DFT results

| compound | space group | case | method | remark | result |
|---|---|---|---|---|---|
| bcc elemental barium | - | at 4.5 GPa | r2SCAN | doubtful | mean density of states in a window of roughly ±0.2 eV centred on EF 1.073 states/eV per atom |
| L11 PtCu | R-3m, No. 166 | at 5 GPa | PBEsol | doubtful | mean density of states in a window of roughly ±0.2 eV centred on EF 0.414 states/eV per atom; c-axis Drude plasma frequency 5.075 eV |
| cubic TiTaCu2 | Fm-3m, No. 225 | - | r2SCAN+SOC | - | mean density of states in a window of roughly ±0.2 eV centred on EF 1.135 states/eV per atom; Fermi-surface average of vF 2.044 10⁵ m/s |
| HfF2 | I4/mmm | - | r2SCAN | - | mean density of states in a window of roughly ±0.2 eV centred on EF 0.518 states/eV per atom; Fermi-surface average of vF 3.757 10⁵ m/s; direction-averaged ωp 4.370 eV; ab-plane unscreened plasma frequency 2.854 eV; c-axis Drude plasma frequency 6.402 eV; ρ0λ averaged over transport directions 11.10 10⁻¹⁶ Ω m² |
| gray antimony (Sb) | - | at 0.5 GPa | r2SCAN | doubtful | mean density of states in a window of roughly ±0.2 eV centred on EF 0.089 states/eV per atom |
| α-ditantalum carbide | P-3m1, No. 164 | - | rSCAN | - | mean density of states in a window of roughly ±0.2 eV centred on EF 0.230 states/eV per atom; Fermi-surface average of vF 4.527 10⁵ m/s |
| tetragonal In2Ni | I4/mcm, No. 140 | using the Zr2Ni cell parameters | PBEsol | doubtful | mean density of states in a window of roughly ±0.2 eV centred on EF 0.445 states/eV per atom |
| hexagonal LaCu2 | P6/mmm, No. 191 | using the LaGa2 cell parameters | LDA | - | mean density of states in a window of roughly ±0.2 eV centred on EF 0.702 states/eV per atom; Fermi-surface average of vF 4.575 10⁵ m/s; Hill-averaged shear modulus GH 6.46 GPa; Hill-averaged Young's modulus 18.43 GPa; C11 66.38 GPa; C12 59.73 GPa |
| NaTl-type LiZn | - | - | LDA | - | mean density of states in a window of roughly ±0.2 eV centred on EF 0.296 states/eV per atom; Fermi-surface average of vF 10.28 10⁵ m/s |
| orthorhombic InGaNAs | Pmm2, No. 25 | - | PW91 | - | mean density of states in a window of roughly ±0.2 eV centred on EF 0.237 states/eV per atom; Fermi-surface average of vF 5.127 10⁵ m/s |
| KAu2 | P6/mmm | - | PBE | - | mean density of states in a window of roughly ±0.2 eV centred on EF 0.210 states/eV per atom; Fermi-surface average of vF 10.13 10⁵ m/s |
| tetragonal TiMo2Al | P4/mmm, No. 123 | - | AM05 | - | mean density of states in a window of roughly ±0.2 eV centred on EF 0.709 states/eV per atom; Fermi-surface average of vF 3.894 10⁵ m/s |